When YLuAl2O6 (space group P-3m1) is calculated with DFT (PBE), the a is 3.440 Å, the length of lattice vector c is 11.52 Å, the density ρ is 5.820 g/cc, the average nearest-neighbor distance ⟨d$_{NN}$⟩ is 1.944 Å, the shortest center-to-vertex distance in the Y coordination polyhedron is 2.255 Å and the largest Y–ligand distance in the first coordination shell is 2.255 Å. When Li2TaNbO6 (space group C2) (-1% uniaxial strain along [001]) is calculated with DFT (PBEsol), the a is 5.037 Å, the b-axis length is 9.597 Å, the length of lattice vector c is 4.994 Å, the density ρ is 5.407 g/cc, the average nearest-neighbor distance ⟨d$_{NN}$⟩ is 1.980 Å and the shortest center-to-vertex distance in the O coordination polyhedron is 1.948 Å.